r²SCAN run on K2 Mg1 Sn1 [P21/m, #11], NSP calculation finished: enthalpy of formation = -0.2 eV per atom
r2SCAN+rVV10 run on Ag1 Bi1 K4 Se1 [Imma, #74], (101) surface finished: surface energy γ = 0.4 J m⁻²
r²SCAN run on ReRh [Pnma], no spin finished: theoretical bandgap energy = 0.0 eV
r²SCAN run on Au3 Mn1 Sn4 [Cmce, #64] finished: density = 10.37 g/cm³, energy above the lowest-energy combination of other phases = 60 meV/atom, cohesive energy of the solid = 3.42 eV per atom, total density of states (TDOS) at E_F = 0.37 per eV per atom